Crystal; Space group; System; Functional; Surface energy per unit area [J m⁻²]
Mn2YB2C(110) slab; I4/mmm; -; DFT-r2SCAN; 1.7
Zn3As2S2(101) slab; I41/amd; -; r2SCAN+rVV10; 0.6
Pt12Th(110) slab; I4/mmm; alternative slab cut; DFT-r2SCAN; 1.7
Pd4Ni3(31-1) slab; C2/m; -; DFT-r2SCAN; 1.6
Sc4Au3AgO8(11-20) slab; R-3m; -; DFT-PBEsol; 1.0
Os2WNb5(0001) slab; P3121; -; DFT-r2SCAN; 3.0
CeThZr4N8; Amm2; (011) surface; DFT-r2SCAN; 1.6
Ca3ZnO; Pm-3m; (210) surface; DFT-PBEsol; 0.8